Calculated properties

Crystal  Space group  System  Functional  Calculated energy band gap [eV]
Mo₆NiS₈  R3̄  under an applied pressure of 4 GPa  DFT (LDA)  0.00
Cd₂SeTe  R3m  (0001) in-plane biaxial strain of -2.4%  HSE06@PBE  0.82
Ba₃SrZr₂Hf₂O₁₂  I4mm  -  hybrid DFT (HSE06)  4.91
Sr₂CaTi₂O₇  I4mm  (100) in-plane biaxial strain of +2.25%  revPBE  1.83